{"formula": "Ni2ScZn", "sg": "I4/mmm", "xc": "DFT (r2SCAN)", "absorption cross section per unit volume of a small sphere in water from 400 to 700 nm [μm²/μm³]": 22, "absorption cross section per unit volume of a small sphere in water from 700 to 1350 nm [μm²/μm³]": 6.4}
{"formula": "Eu2H6Ni", "sg": "I4/mmm", "xc": "DFT (r2SCAN)", "absorption cross section per unit volume of a small sphere in water from 400 to 700 nm [μm²/μm³]": 13, "absorption cross section per unit volume of a small sphere in water from 700 to 1350 nm [μm²/μm³]": 24}
{"formula": "AgAuPd6", "sg": "P4/mmm", "xc": "DFT (r2SCAN)", "absorption cross section per unit volume of a small sphere in water from 400 to 700 nm [μm²/μm³]": 19, "absorption cross section per unit volume of a small sphere in water from 700 to 1350 nm [μm²/μm³]": 4.0}
{"formula": "Au2Ni3Sn2", "sg": "R-3m", "xc": "DFT (r2SCAN)", "absorption cross section per unit volume of a small sphere in water from 400 to 700 nm [μm²/μm³]": 20, "absorption cross section per unit volume of a small sphere in water from 700 to 1350 nm [μm²/μm³]": 5.8}
{"formula": "Ga2LaPdPt2", "sg": "P-3m1", "xc": "DFT (r2SCAN)", "absorption cross section per unit volume of a small sphere in water from 400 to 700 nm [μm²/μm³]": 22, "absorption cross section per unit volume of a small sphere in water from 700 to 1350 nm [μm²/μm³]": 4.5}
{"formula": "BaMg2Au2Ga2", "sg": "R-3m", "xc": "DFT (r2SCAN)", "absorption cross section per unit volume of a small sphere in water from 400 to 700 nm [μm²/μm³]": 23, "absorption cross section per unit volume of a small sphere in water from 700 to 1350 nm [μm²/μm³]": 6.9}
{"formula": "La3GaSi", "sg": "P21/m", "xc": "DFT (r2SCAN)", "absorption cross section per unit volume of a small sphere in water from 400 to 700 nm [μm²/μm³]": 17, "absorption cross section per unit volume of a small sphere in water from 700 to 1350 nm [μm²/μm³]": 4.9}
{"formula": "Cu3PtTi8", "sg": "P4/mmm", "xc": "DFT (r2SCAN)", "absorption cross section per unit volume of a small sphere in water from 400 to 700 nm [μm²/μm³]": 15, "absorption cross section per unit volume of a small sphere in water from 700 to 1350 nm [μm²/μm³]": 3.8}
{"formula": "GaMgPdSr", "sg": "R3m", "xc": "DFT (r2SCAN)", "absorption cross section per unit volume of a small sphere in water from 400 to 700 nm [μm²/μm³]": 37, "absorption cross section per unit volume of a small sphere in water from 700 to 1350 nm [μm²/μm³]": 5.8}
{"formula": "LaMg4Si2", "sg": "P42/mnm", "xc": "DFT (r2SCAN)", "absorption cross section per unit volume of a small sphere in water from 400 to 700 nm [μm²/μm³]": 15, "absorption cross section per unit volume of a small sphere in water from 700 to 1350 nm [μm²/μm³]": 5.8}
{"formula": "Ca2Ag4In3", "sg": "P-3m1", "xc": "DFT (r2SCAN)", "absorption cross section per unit volume of a small sphere in water from 400 to 700 nm [μm²/μm³]": 18, "absorption cross section per unit volume of a small sphere in water from 700 to 1350 nm [μm²/μm³]": 3.3}
{"formula": "PtRhTe3", "sg": "R-3m", "xc": "r²SCAN+rVV10", "absorption cross section per unit volume of a small sphere in water from 400 to 700 nm [μm²/μm³]": 16, "absorption cross section per unit volume of a small sphere in water from 700 to 1350 nm [μm²/μm³]": 6.2}